First-principles data

N on O's site in amorphous InGaZnO4 (at an O site originally bonded to Ga at 1.82 Å, In at 2.10 Å, In at 2.11 Å) was studied in HSE06 (remark: a learned potential made the glass; not checked against measurements, and a related check on crystals missed; one site in one model), where its reaction energy of filling the O vacancy (negative if favourable) (from ½N2, charge 0 when empty and -1 when filled, Fermi level at the conduction band minimum) equals 0.81 eV and its reaction energy of filling the O vacancy (negative if favourable) (from ½N2, charge +2 when empty and -1 when filled, Fermi level at the conduction band minimum) equals 0.54 eV.